{"compound": "reaction OH* → H* + O* on Co/Si-terminated CoSi(100) precovered with 15.4 Si per nm²", "system": "periodic surface cell of 1.17 square nanometres", "method": "harmonic transition-state theory on RPBE//rev-vdW-DF2", "remark": "the surface itself rearranges; the layer rearranges into a higher form than its reference, and a lower one may exist; the barrier may be too high, as the path starts above the reactants' lowest state", "lg(k_rev/s⁻¹) at 300 °C, site-normalised, unit coverages": -3.5}
{"compound": "the reaction Al(acac)(CH3)2* → Al(acac)(CH3)* + CH3* on Rh(111)", "system": "acac: acetylacetonate", "method": "harmonic transition-state theory on rev-vdW-DF2", "remark": "this method missed its lab check on barriers", "lg(k_rev/s⁻¹) at 300 °C, site-normalised, unit coverages": 8.6, "log10 of the fraction of gas-phase collisions with the surface that lead to reaction at 300 °C": 0.0}
{"compound": "the reaction SiFI2* → SiI2* + F* on Ni/Si-terminated NiSi(111)", "method": "harmonic transition-state theory on r2SCAN+rVV10//rev-vdW-DF2", "remark": "the same calculation in rev-vdW-DF2 missed its lab check on barriers; the surface itself rearranges; a bond is so stretched that an adsorbate may be little more than its pieces; no saddle was found on the path", "lg(k_rev/s⁻¹) at 300 °C, site-normalised, unit coverages": 0.8}
{"compound": "reaction Ru(dmbd)(CO)2* → Ru(dmbd)(CO)* + CO* on Ru(10-15)", "system": "dmbd: 2,3-dimethylbutadiene", "method": "harmonic transition-state theory on optB88-vdW//rev-vdW-DF2", "remark": "the same calculation in rev-vdW-DF2 missed its lab check on barriers; the barrier may be far too high, as the path may not begin at the reactant's lowest pose; the path may not begin at the reactant's pose", "lg(k_rev/s⁻¹) at 300 °C, site-normalised, unit coverages": 8.7}